Al3Ti in I4/mmm, 0.2 at.% excess Ti, D022 structure; r2SCAN + dilute-defect thermodynamics (remark: this method missed its lab check on diffusion in compounds; uses lower magnetic states in which it wasn't relaxed); apparent basal-plane diffusion activation energy at 300 °C, Ti antisite–vacancy complex mechanism, formation plus migration: 3.19 eV